Relaxed structures from a DFT study of these cases:
- a C vacancy with added H near the interface of SiO2 on the polar faces of 4H-SiC
- a C vacancy near the interface of SiO2 on the polar faces of 4H-SiC

They can include metastable forms and reference structures, such as a clean host or a free molecule. Learned potentials proposed many of the starting structures, and made any amorphous part.

A periodic cell (C90H9O63Si120, charge +2, net moment 1 μB), relaxed in r2SCAN:
282
Lattice="11.0972 0 0 -0.4268 11.089 0 -0.8096 0.6209 25.9901" pbc="T T T"
C 4.069 4.63 0.495
C 4.936 1.629 0.633
C 3.179 7.619 0.614
C 10.858 0.103 0.747
C 7.968 1.033 0.719
C 1.892 2.375 0.744
C 0.979 5.295 0.713
C 6.167 6.857 0.685
C 8.286 9.018 0.689
C 2.324 10.552 0.741
C 10.019 3.043 0.771
C 7.041 3.884 0.762
C 9.191 6.06 0.802
C 0.19 8.281 0.79
C 5.31 9.809 0.769
Si 2.762 5.848 1.147
Si 3.632 2.893 1.21
Si 7.042 10.312 1.244
Si 6.602 2.168 1.321
Si 5.747 5.125 1.272
Si 7.862 7.314 1.334
Si 4.886 8.077 1.31
Si 1.903 8.811 1.32
Si 4.039 11.036 1.336
Si 1.465 0.653 1.355
Si 0.611 3.572 1.361
Si 8.746 4.311 1.368
Si -0.217 6.578 1.418
Si 9.99 9.491 1.357
Si 9.642 1.356 1.472
C 3.626 2.893 3.148
C 2.758 5.838 3.114
C 1.475 0.661 3.245
C 6.604 2.145 3.218
C 0.625 3.603 3.249
C 8.744 4.353 3.249
C 5.738 5.107 3.182
C 7.884 7.312 3.226
C 4.887 8.063 3.204
C 1.911 8.798 3.218
C 10.008 9.514 3.249
C 7.043 10.303 3.175
C 4.042 11.028 3.225
C 9.612 1.379 3.315
C -0.213 6.566 3.28
Si 6.181 0.42 3.826
Si 3.19 1.172 3.824
Si 5.318 3.383 3.81
Si 2.345 4.122 3.793
Si 7.446 5.588 3.835
Si 4.456 6.334 3.802
Si 1.505 7.066 3.832
Si 6.6 8.564 3.815
Si 3.613 9.295 3.834
Si 0.219 1.889 3.898
Si 8.313 2.628 3.857
Si 10.453 4.838 3.872
Si 9.59 7.798 3.871
Si 0.626 10.019 3.859
Si 8.734 10.744 3.876
C 6.18 0.411 5.731
C 3.19 1.166 5.74
C 8.318 2.63 5.747
C 5.322 3.378 5.724
C 2.346 4.125 5.718
C 7.451 5.59 5.742
C 4.462 6.336 5.723
C 1.501 7.067 5.743
C 6.597 8.56 5.73
C 3.613 9.288 5.739
C 0.211 1.891 5.787
C 10.452 4.845 5.765
C 9.592 7.802 5.766
C 0.629 10.024 5.768
C 8.732 10.75 5.771
Si 6.611 2.138 6.313
Si 3.614 2.894 6.332
Si 5.738 5.106 6.342
Si 7.873 7.323 6.349
Si 4.042 11.008 6.329
Si 1.489 0.662 6.382
Si 9.59 1.39 6.365
Si 0.648 3.623 6.364
Si 8.739 4.358 6.354
Si 2.771 5.839 6.366
Si -0.208 6.574 6.358
Si 4.893 8.06 6.352
Si 1.914 8.791 6.371
Si 10.018 9.526 6.384
Si 7.024 10.272 6.373
C 6.618 2.134 8.206
C 5.734 5.106 8.25
C -0.204 6.579 8.25
C 7.868 7.331 8.24
C 4.038 10.999 8.242
C 1.489 0.667 8.295
C 9.586 1.39 8.257
C 3.616 2.888 8.253
C 0.657 3.623 8.262
C 8.741 4.355 8.254
C 2.769 5.834 8.285
C 4.892 8.062 8.268
C 1.916 8.793 8.281
C 10.017 9.534 8.284
C 7.019 10.28 8.288
Si 4.91 1.644 8.719
Si 10.051 3.103 8.843
Si 7.004 3.856 8.815
Si 9.17 6.116 8.822
Si 7.882 0.919 8.888
Si 1.925 2.396 8.908
Si 4.042 4.598 8.904
Si 1.059 5.344 8.906
Si 6.171 6.831 8.883
Si 3.195 7.56 8.909
Si 0.203 8.3 8.895
Si 8.302 9.044 8.899
Si 5.313 9.784 8.898
Si 2.34 10.52 8.891
Si -0.659 11.262 8.901
H 4.979 1.627 10.266
C 10.06 3.091 10.719
C 6.97 3.841 10.691
C 9.162 6.122 10.682
C 7.857 0.926 10.828
C 1.932 2.396 10.84
C 4.05 4.58 10.839
C 1.054 5.341 10.83
C 6.166 6.832 10.795
C 3.197 7.56 10.833
C 0.193 8.299 10.798
C 8.291 9.05 10.806
C 5.305 9.813 10.83
C 2.334 10.538 10.804
C -0.668 11.273 10.807
Si 8.756 4.364 11.114
Si 1.464 0.673 11.436
Si 5.769 5.1 11.418
Si -0.257 6.564 11.412
Si 7.883 7.303 11.404
Si 1.888 8.776 11.442
Si 10.01 9.541 11.413
Si 9.611 1.43 11.478
Si 0.601 3.634 11.48
Si 2.751 5.845 11.483
Si 4.896 8.044 11.49
Si 7.025 10.275 11.468
Si 6.818 2.242 11.575
Si 3.961 10.808 11.608
Si 3.478 3.011 11.657
C 8.73 4.332 12.842
C 1.475 0.677 13.286
C 5.812 5.079 13.292
C -0.29 6.536 13.315
C 7.898 7.269 13.301
C 1.873 8.796 13.315
C 10.013 9.558 13.282
C 7.018 10.277 13.349
C 6.609 2.172 13.426
C 0.558 3.627 13.43
C 2.776 5.859 13.389
C 4.915 8.052 13.43
C 9.584 1.45 13.455
C 3.566 2.933 13.547
C 4.013 10.972 13.453
Si 7.634 5.443 13.823
Si 8.382 2.889 13.939
Si 10.193 4.802 13.873
Si 1.409 7.075 13.931
Si 9.591 7.818 13.877
Si 0.608 10.044 13.919
Si 6.177 0.407 14.011
Si 3.143 1.14 14.015
Si 0.227 1.874 14.029
Si 5.346 3.432 14.019
Si 4.549 6.297 13.963
Si 6.663 8.519 13.997
Si 8.731 10.77 13.965
Si 2.209 4.222 14.114
Si 3.54 9.178 14.095
C 8.723 4.426 15.176
H 1.253 7.154 15.377
O 9.532 7.948 15.503
O 6.045 0.439 15.609
O 2.952 1.006 15.633
O 5.529 3.636 15.634
O 4.79 6.16 15.58
O 6.986 8.562 15.62
O 0.657 10.215 15.558
O 8.729 10.515 15.588
O 0.441 1.668 15.676
O 1.927 4.508 15.707
O 3.307 8.918 15.691
Si 8.483 9.006 16.176
Si 1.519 0.539 16.274
H 8.702 4.46 16.262
Si 5.175 4.92 16.575
O 2.422 6.747 17.133
Si 6.223 0.741 17.188
H 10.43 1.836 17.166
Si 2.367 5.133 17.159
Si 3.069 8.236 17.175
O 7.457 1.772 17.316
O 3.85 4.551 17.413
O 6.256 5.297 17.697
O 8.751 8.957 17.735
O 4.886 1.45 17.771
O 4.543 8.162 17.807
O 6.079 10.386 17.873
O 1.214 11.506 17.863
O 10.013 1.53 17.981
O 2.085 9.116 18.1
Si 8.598 2.155 18.407
O 1.478 4.567 18.373
O 8.709 3.779 18.51
O 8.944 6.479 18.708
Si 5.574 9.057 18.667
Si 8.387 7.98 18.976
Si 1.465 10.328 18.989
O 6.774 8.057 19.07
Si 4.553 2.208 19.177
O 2.99 2.593 19.291
Si 5.886 5.037 19.304
O 5.488 3.479 19.424
Si 8.709 5.072 19.497
Si 1.877 3.681 19.696
O 0.042 10.014 19.66
O 8.137 1.45 19.785
H 4.83 5.925 19.779
O 4.828 9.551 19.991
O 0.529 2.965 20.233
O 7.24 5.223 20.165
O 2.49 10.672 20.209
O 4.965 1.154 20.318
O 9.04 8.582 20.307
O 9.822 4.86 20.636
Si 4.047 10.759 20.704
Si 10.08 9.695 20.842
O 2.436 4.639 20.903
Si 8.655 1.168 21.29
Si -0.518 3.594 21.316
O 9.243 10.993 21.32
O 9.499 2.483 21.735
O 1.054 6.702 21.751
O -0.225 9.037 22.089
O 7.341 0.925 22.219
Si 1.646 5.252 22.189
O 4.518 10.649 22.247
O 0.403 4.224 22.514
Si 0.198 7.64 22.757
Si 5.622 11.514 23.08
O 9.967 6.798 23.194
O 2.529 5.524 23.517
O 5.224 1.566 23.836
O 1.144 7.913 24.05
O 8.834 4.46 24.091
O 4.104 3.698 24.21
O 9.777 2.029 24.307
O 5.092 5.981 24.304
O 3.945 8.174 24.257
O 6.689 8.238 24.263
O 2.401 10.112 24.322
O 8.716 10.369 24.319
O 6.165 10.648 24.32
O 0.005 11.225 24.318
O 2.619 1.582 24.355
Si 9.595 5.875 24.459
Si 3.686 5.176 24.595
Si 4.072 2.203 24.736
Si 2.451 8.555 24.75
Si 5.332 7.507 24.801
Si 7.327 9.66 24.822
Si 1.505 11.312 24.883
Si 9.639 11.619 24.867
Si 8.805 3.118 25.028
O 7.455 2.133 25.313
O -0.09 5.655 25.277
O 8.559 6.767 25.347
H 1 3.008 25.638
H 6.263 4.497 25.657
H -0.641 8.853 25.685
H 4.467 10.438 25.666

A periodic cell (C90H9O63Si120, charge +3), relaxed in r2SCAN:
282
Lattice="11.0972 0 0 -0.4268 11.089 0 -0.8096 0.6209 25.9901" pbc="T T T"
C 4.055 4.633 0.492
C 4.922 1.633 0.632
C 3.165 7.623 0.612
C 10.843 0.107 0.747
C 7.954 1.036 0.718
C 1.877 2.38 0.743
C 0.964 5.299 0.711
C 6.153 6.862 0.685
C 8.272 9.021 0.688
C 2.309 10.556 0.74
C 10.004 3.047 0.771
C 7.026 3.887 0.762
C 9.177 6.064 0.802
C 0.177 8.285 0.79
C 5.296 9.812 0.769
Si 2.747 5.852 1.139
Si 3.618 2.898 1.201
Si 7.029 10.316 1.236
Si 1.45 0.657 1.348
Si 6.587 2.171 1.315
Si 5.731 5.13 1.264
Si 7.847 7.318 1.329
Si 4.871 8.08 1.305
Si 1.89 8.815 1.314
Si 4.024 11.04 1.33
Si 0.596 3.576 1.355
Si 8.732 4.314 1.364
Si -0.231 6.582 1.414
Si 9.976 9.495 1.352
Si 9.628 1.36 1.468
C 3.611 2.897 3.148
C 2.744 5.843 3.114
C 1.459 0.665 3.244
C 6.589 2.149 3.22
C 5.723 5.112 3.181
C 7.87 7.316 3.225
C 4.873 8.068 3.205
C 1.897 8.802 3.219
C 9.994 9.518 3.248
C 7.029 10.306 3.175
C 4.027 11.032 3.226
C 9.596 1.384 3.317
C 0.61 3.606 3.25
C 8.73 4.356 3.251
C -0.227 6.569 3.28
Si 6.168 0.423 3.816
Si 3.173 1.176 3.812
Si 5.304 3.389 3.799
Si 2.33 4.128 3.784
Si 7.433 5.593 3.83
Si 4.442 6.338 3.797
Si 1.49 7.069 3.827
Si 6.586 8.568 3.81
Si 3.599 9.299 3.827
Si 0.203 1.893 3.894
Si 8.298 2.632 3.852
Si 10.439 4.843 3.868
Si 9.576 7.801 3.866
Si 0.611 10.022 3.853
Si 8.72 10.746 3.872
C 6.166 0.414 5.734
C 3.174 1.171 5.741
C 5.307 3.384 5.725
C 2.328 4.132 5.722
C 7.437 5.594 5.741
C 4.448 6.341 5.723
C 1.487 7.071 5.742
C 6.584 8.564 5.73
C 3.598 9.291 5.747
C 0.195 1.895 5.787
C 8.303 2.634 5.756
C 10.438 4.848 5.765
C 9.579 7.805 5.765
C 0.615 10.027 5.767
C 8.718 10.753 5.771
Si 6.595 2.143 6.29
Si 3.595 2.903 6.301
Si 5.727 5.117 6.338
Si 7.861 7.327 6.346
Si 4.027 11.011 6.3
Si 1.468 0.663 6.378
Si 9.577 1.39 6.365
Si 0.628 3.627 6.363
Si 8.725 4.367 6.353
Si 2.757 5.848 6.364
Si -0.223 6.578 6.355
Si 4.883 8.062 6.35
Si 1.895 8.793 6.369
Si 10.003 9.527 6.38
Si 7.014 10.272 6.37
C 6.595 2.136 8.245
C 5.722 5.113 8.249
C -0.217 6.581 8.248
C 7.856 7.334 8.24
C 1.471 0.669 8.294
C 9.569 1.393 8.258
C 3.597 2.895 8.277
C 0.642 3.626 8.26
C 8.727 4.357 8.254
C 2.756 5.838 8.284
C 4.879 8.068 8.268
C 1.902 8.796 8.281
C 10.004 9.535 8.283
C 7.007 10.283 8.29
C 4.023 11.006 8.277
Si 4.879 1.652 8.521
Si 10.037 3.107 8.845
Si 6.994 3.877 8.822
Si 9.159 6.12 8.822
Si 7.878 0.91 8.898
Si 1.89 2.393 8.915
Si 4.035 4.621 8.91
Si 1.046 5.348 8.907
Si 6.162 6.839 8.883
Si 3.182 7.564 8.911
Si 0.188 8.3 8.895
Si 8.293 9.044 8.901
Si 5.313 9.777 8.903
Si 2.307 10.517 8.897
Si -0.677 11.261 8.901
C 10.051 3.094 10.72
C 6.967 3.853 10.691
C 9.154 6.129 10.682
C 7.855 0.927 10.832
C 1.91 2.4 10.836
C 4.04 4.59 10.834
C 1.044 5.343 10.83
C 6.158 6.835 10.794
C 3.186 7.562 10.833
C 0.18 8.299 10.797
C 8.281 9.053 10.807
C 5.301 9.811 10.828
C 2.316 10.533 10.803
C -0.678 11.271 10.806
Si 8.759 4.378 11.118
H 4.614 1.802 11.176
Si 1.45 0.676 11.439
Si 5.759 5.107 11.422
Si -0.265 6.565 11.416
Si 7.875 7.305 11.409
Si 1.869 8.765 11.448
Si 10 9.54 11.418
Si 9.619 1.432 11.488
Si 0.592 3.636 11.481
Si 2.742 5.845 11.483
Si 4.886 8.032 11.498
Si 7.021 10.274 11.478
Si 6.906 2.278 11.6
Si 3.492 2.988 11.603
Si 3.935 10.743 11.606
C 8.724 4.328 12.845
C 1.465 0.674 13.283
C 5.806 5.08 13.289
C -0.298 6.534 13.316
C 7.89 7.268 13.302
C 1.864 8.792 13.316
C 10.005 9.557 13.284
C 6.603 2.172 13.417
C 0.553 3.625 13.427
C 2.772 5.856 13.385
C 4.908 8.051 13.431
C 7.012 10.276 13.35
C 4.006 10.977 13.427
C 9.579 1.45 13.462
C 3.57 2.919 13.503
Si 7.626 5.443 13.827
Si 10.19 4.801 13.876
Si 1.401 7.068 13.936
Si 9.583 7.816 13.883
Si 0.599 10.042 13.924
Si 6.171 0.405 14.005
Si 3.133 1.14 14.005
Si 0.225 1.874 14.036
Si 8.383 2.89 13.955
Si 5.336 3.432 14.011
Si 4.542 6.294 13.967
Si 6.657 8.517 14.004
Si 8.726 10.767 13.972
Si 2.212 4.214 14.101
Si 3.53 9.171 14.098
C 8.713 4.427 15.18
H 1.245 7.148 15.381
O 9.524 7.947 15.505
O 6.022 0.447 15.598
O 2.952 1.004 15.62
O 5.512 3.631 15.623
O 4.792 6.157 15.579
O 6.98 8.561 15.621
O 0.652 10.218 15.557
O 8.721 10.513 15.59
O 0.446 1.672 15.676
O 1.946 4.489 15.694
O 3.301 8.923 15.69
Si 8.476 9.005 16.185
Si 1.521 0.54 16.278
H 8.691 4.464 16.266
Si 5.172 4.915 16.577
O 2.416 6.74 17.114
Si 6.215 0.737 17.184
H 10.453 1.876 17.211
Si 2.366 5.125 17.154
Si 3.06 8.231 17.179
O 7.455 1.762 17.302
O 3.849 4.55 17.413
O 6.259 5.287 17.69
O 8.749 8.957 17.739
O 4.88 1.446 17.77
O 4.535 8.156 17.804
O 6.071 10.376 17.852
O 1.218 11.504 17.863
O 10.005 1.522 17.986
O 2.071 9.11 18.093
Si 8.588 2.15 18.405
O 1.468 4.558 18.359
O 8.703 3.775 18.498
O 8.94 6.475 18.698
Si 5.569 9.052 18.661
Si 8.383 7.973 18.978
Si 1.457 10.321 18.991
O 6.769 8.052 19.061
Si 4.548 2.205 19.178
O 2.986 2.594 19.284
Si 5.885 5.031 19.302
O 5.488 3.474 19.418
Si 8.707 5.068 19.489
Si 1.869 3.678 19.69
O 0.031 10.013 19.655
O 8.117 1.447 19.78
H 4.829 5.922 19.77
O 4.828 9.554 19.983
O 0.524 2.958 20.226
O 7.24 5.218 20.16
O 2.484 10.66 20.208
O 4.954 1.152 20.319
O 9.034 8.573 20.309
O 9.822 4.855 20.624
Si 4.041 10.754 20.702
Si 10.07 9.695 20.839
O 2.424 4.644 20.892
Si 8.641 1.166 21.284
Si -0.525 3.588 21.308
O 9.228 10.99 21.312
O 9.489 2.48 21.728
O 1.042 6.704 21.748
O -0.233 9.043 22.089
O 7.331 0.924 22.219
Si 1.633 5.253 22.18
O 4.511 10.642 22.245
O 0.394 4.221 22.508
Si 0.186 7.644 22.752
Si 5.611 11.512 23.076
O 9.955 6.802 23.193
O 2.517 5.524 23.511
O 5.209 1.562 23.834
O 8.815 4.466 24.093
O 1.13 7.914 24.05
O 4.1 3.701 24.212
O 9.761 2.034 24.307
O 5.081 5.984 24.305
O 3.933 8.178 24.257
O 6.679 8.239 24.264
O 2.389 10.117 24.322
O 8.704 10.37 24.32
O 6.151 10.651 24.324
O -0.009 11.23 24.318
O 2.603 1.59 24.357
Si 9.581 5.88 24.454
Si 3.674 5.179 24.586
Si 4.06 2.205 24.729
Si 2.437 8.559 24.743
Si 5.32 7.511 24.796
Si 7.314 9.662 24.818
Si 1.491 11.316 24.878
Si 9.624 11.623 24.863
Si 8.788 3.122 25.024
O 7.438 2.137 25.315
O -0.105 5.653 25.277
O 8.55 6.773 25.349
H 0.985 3.012 25.637
H 6.249 4.499 25.657
H -0.653 8.857 25.684
H 4.452 10.441 25.665

A periodic cell (C90H9O63Si120, charge +2, net moment 1 μB), relaxed in r2SCAN:
282
Lattice="11.0972 0 0 -0.4268 11.089 0 -0.8096 0.6209 25.9901" pbc="T T T"
C 4.072 4.632 0.496
C 4.939 1.632 0.635
C 3.182 7.622 0.616
C 10.862 0.106 0.748
C 7.971 1.036 0.72
C 1.896 2.378 0.746
C 0.982 5.298 0.714
C 6.17 6.86 0.687
C 8.289 9.021 0.689
C 2.327 10.555 0.743
C 10.024 3.046 0.772
C 7.044 3.887 0.763
C 9.195 6.064 0.802
C 0.195 8.285 0.791
C 5.314 9.812 0.771
Si 2.765 5.85 1.149
Si 3.636 2.896 1.212
Si 7.045 10.316 1.244
Si 6.606 2.171 1.322
Si 5.749 5.128 1.273
Si 7.865 7.317 1.333
Si 4.888 8.08 1.312
Si 1.907 8.814 1.322
Si 4.042 11.039 1.339
Si 1.469 0.656 1.356
Si 0.615 3.575 1.362
Si 8.75 4.314 1.367
Si -0.214 6.582 1.418
Si 9.994 9.495 1.357
Si 9.646 1.359 1.472
C 2.762 5.841 3.117
C 1.48 0.664 3.247
C 6.608 2.149 3.22
C 3.63 2.895 3.151
C 8.749 4.356 3.248
C 5.741 5.11 3.183
C 7.887 7.316 3.225
C 4.89 8.068 3.206
C 1.916 8.801 3.222
C 10.012 9.517 3.248
C 7.047 10.306 3.176
C 4.046 11.032 3.228
C 9.616 1.382 3.314
C 0.631 3.606 3.251
C -0.208 6.569 3.28
Si 6.185 0.423 3.828
Si 3.194 1.175 3.828
Si 5.322 3.386 3.812
Si 2.352 4.124 3.798
Si 7.45 5.592 3.834
Si 4.46 6.338 3.804
Si 1.509 7.069 3.834
Si 6.603 8.567 3.815
Si 3.617 9.301 3.839
Si 0.224 1.892 3.898
Si 8.318 2.631 3.856
Si 10.459 4.842 3.871
Si 9.593 7.8 3.87
Si 0.63 10.022 3.86
Si 8.738 10.746 3.876
C 6.185 0.415 5.735
C 3.195 1.169 5.747
C 8.325 2.634 5.744
C 5.327 3.38 5.729
C 2.355 4.125 5.727
C 7.454 5.593 5.739
C 4.465 6.341 5.724
C 1.507 7.07 5.745
C 6.6 8.563 5.729
C 3.618 9.297 5.749
C 0.217 1.894 5.785
C 10.459 4.848 5.762
C 9.596 7.804 5.765
C 0.633 10.026 5.769
C 8.736 10.752 5.769
Si 6.617 2.142 6.309
Si 3.624 2.891 6.343
Si 8.745 4.363 6.349
Si 5.741 5.112 6.342
Si 7.876 7.326 6.348
Si 4.049 11.02 6.338
Si 1.492 0.664 6.385
Si 9.597 1.392 6.361
Si 0.652 3.626 6.365
Si 2.776 5.842 6.371
Si -0.204 6.577 6.358
Si 4.897 8.065 6.356
Si 1.917 8.794 6.375
Si 10.02 9.528 6.383
Si 7.028 10.273 6.372
C 9.597 1.392 8.248
C 6.641 2.142 8.207
C 8.75 4.362 8.243
C 5.733 5.111 8.247
C -0.2 6.582 8.247
C 7.868 7.333 8.237
C 1.491 0.669 8.295
C 3.627 2.881 8.287
C 0.661 3.625 8.259
C 2.773 5.834 8.289
C 4.893 8.068 8.271
C 1.919 8.797 8.283
C 10.018 9.534 8.281
C 7.021 10.281 8.284
C 4.046 11.013 8.273
Si 4.949 1.655 8.724
Si 10.053 3.107 8.839
Si 7.016 3.874 8.804
Si 9.174 6.121 8.819
Si 7.902 0.913 8.881
Si 1.917 2.395 8.919
Si 4.045 4.6 8.917
Si 1.06 5.346 8.908
Si 6.171 6.835 8.882
Si 3.196 7.562 8.914
Si 0.204 8.301 8.896
Si 8.303 9.044 8.897
Si 5.318 9.786 8.908
Si 2.337 10.523 8.901
Si -0.656 11.261 8.899
C 10.045 3.095 10.712
C 6.981 3.863 10.669
C 9.16 6.129 10.676
C 7.891 0.913 10.808
C 1.881 2.401 10.841
C 4.041 4.554 10.846
C 1.046 5.341 10.831
C 6.155 6.834 10.792
C 3.191 7.556 10.835
C 0.186 8.298 10.797
C 8.282 9.047 10.802
C 5.293 9.829 10.834
C 2.315 10.531 10.807
C -0.673 11.267 10.802
Si 8.751 4.374 11.104
Si 1.445 0.67 11.436
H 4.352 1.604 11.407
Si 5.761 5.096 11.411
Si -0.264 6.566 11.412
Si 7.875 7.302 11.402
Si 1.877 8.773 11.443
Si 10.001 9.539 11.411
Si 9.611 1.428 11.468
Si 6.808 2.228 11.477
Si 0.576 3.635 11.478
Si 2.745 5.835 11.485
Si 4.887 8.05 11.492
Si 7.022 10.278 11.461
Si 3.441 2.966 11.648
Si 3.934 10.839 11.596
C 8.719 4.34 12.83
C 1.459 0.675 13.287
C 6.571 2.167 13.347
C 5.799 5.08 13.28
C -0.303 6.534 13.316
C 7.885 7.269 13.298
C 1.861 8.794 13.315
C 10.001 9.557 13.278
C 7.007 10.279 13.34
C 9.568 1.451 13.443
C 0.54 3.627 13.429
C 2.764 5.857 13.389
C 4.904 8.053 13.429
C 3.995 10.971 13.447
C 3.538 2.934 13.545
Si 7.617 5.442 13.815
Si 8.353 2.886 13.899
Si 10.174 4.798 13.872
Si 1.397 7.072 13.932
Si 9.578 7.816 13.874
Si 0.594 10.041 13.919
Si 6.161 0.415 13.983
Si 3.126 1.14 14.02
Si 0.209 1.874 14.027
Si 5.327 3.427 13.989
Si 4.538 6.295 13.955
Si 6.652 8.522 13.993
Si 8.718 10.772 13.957
Si 2.194 4.219 14.113
Si 3.53 9.182 14.089
C 8.689 4.41 15.162
H 1.242 7.153 15.378
O 9.521 7.95 15.499
O 6.049 0.482 15.584
O 2.938 1.002 15.636
O 5.527 3.621 15.605
O 4.789 6.151 15.571
O 6.978 8.569 15.615
O 0.642 10.212 15.558
O 8.72 10.521 15.581
O 0.425 1.664 15.675
O 1.91 4.506 15.705
O 3.301 8.927 15.687
H 8.66 4.433 16.248
Si 8.475 9.013 16.171
Si 1.503 0.535 16.274
Si 5.173 4.902 16.554
O 2.43 6.744 17.123
Si 6.218 0.756 17.169
H 10.418 1.828 17.157
Si 2.368 5.13 17.151
Si 3.065 8.238 17.168
O 7.452 1.784 17.316
O 3.848 4.534 17.392
O 6.255 5.279 17.675
O 8.752 8.967 17.729
O 4.881 1.46 17.76
O 4.539 8.168 17.8
O 6.069 10.394 17.843
O 1.204 11.502 17.863
O 10.008 1.533 17.979
O 2.077 9.111 18.094
Si 8.596 2.16 18.406
O 1.482 4.576 18.374
O 8.712 3.784 18.51
Si 5.574 9.067 18.649
O 8.945 6.487 18.703
Si 8.387 7.988 18.968
Si 1.462 10.324 18.985
O 6.773 8.066 19.051
Si 4.548 2.213 19.169
O 2.983 2.593 19.287
Si 5.881 5.039 19.285
O 5.479 3.485 19.423
Si 8.706 5.081 19.492
Si 1.875 3.686 19.695
H 4.825 5.935 19.745
O 0.041 10.013 19.662
O 8.136 1.455 19.785
O 4.84 9.564 19.979
O 7.232 5.233 20.15
O 0.523 2.976 20.229
O 2.492 10.667 20.202
O 4.962 1.159 20.309
O 9.033 8.589 20.303
O 9.812 4.869 20.639
Si 4.049 10.763 20.695
Si 10.076 9.698 20.841
O 2.437 4.639 20.904
Si 8.654 1.173 21.289
Si -0.524 3.603 21.314
O 9.243 10.998 21.32
O 9.497 2.489 21.735
O 1.058 6.706 21.752
O -0.229 9.039 22.089
O 7.341 0.929 22.218
Si 1.647 5.255 22.189
O 4.519 10.653 22.239
O 0.4 4.231 22.512
Si 0.2 7.644 22.756
Si 5.622 11.514 23.077
O 9.971 6.8 23.195
O 2.529 5.523 23.52
O 5.223 1.564 23.838
O 1.146 7.919 24.049
O 8.836 4.463 24.092
O 4.111 3.7 24.213
O 9.781 2.032 24.308
O 5.093 5.984 24.305
O 3.948 8.178 24.259
O 6.693 8.239 24.266
O 2.405 10.116 24.324
O 8.717 10.373 24.32
O 6.165 10.647 24.316
O 0.008 11.226 24.32
O 2.619 1.587 24.359
Si 9.599 5.878 24.459
Si 3.688 5.177 24.596
Si 4.074 2.205 24.738
Si 5.334 7.509 24.803
Si 2.453 8.559 24.75
Si 7.329 9.663 24.821
Si 1.508 11.315 24.885
Si 9.643 11.622 24.868
Si 8.809 3.121 25.028
O 7.458 2.136 25.314
O -0.085 5.657 25.277
O 8.565 6.771 25.347
H 1.005 3.011 25.64
H 6.265 4.498 25.658
H -0.634 8.857 25.685
H 4.47 10.442 25.668
